Q: What does r2SCAN+rVV10 give for a surface W atom (bonded to 10 W, and to Ti of the adsorbate; level with the adsorbate-free surface's top heavy atom; one of 2 alike) beside the adsorbed product of the step TiCl3* → TiCl2* + Cl* (earlier: TiCl4 dissociates at its bond to Cl) on pristine W(110) (coverage 0.88 per nm²) (remark: the product may have lower forms)?
A: The length of the shortest tungsten–tungsten bond is 2.67 Å, the longest W–W bond length is 3.20 Å and the W(surface)-Ti(adsorbate) bond distance is 2.63 Å.